Simulation summary

crystal	space group	functional	remark	enthalpy of mixing ΔH_mix from the C2 end members SnSi2O6 and SnGe2O6 [meV atom⁻¹]
SnSiGeO6	P1	PBE+D2	doubtful: it includes the strain energy of another functional's geometry	4.549